{"compound": "corundum-type indium sulfide", "method": "r2SCAN", "density [g/cm³]": 4.85, "energy above competing phases [meV/atom]": 21, "cohesive energy [eV/atom]": 3.48, "measured": "In2S3 (I41/amd): cohesive energy 3.45 eV per atom (heats of formation); In2S3 (β, I41/amd): density 4.613 g/cm³ (single crystal)"}
{"compound": "tetragonal KLiS", "space_group": "P4/nmm, No. 129", "method": "r2SCAN", "bulk modulus [GPa]": 31}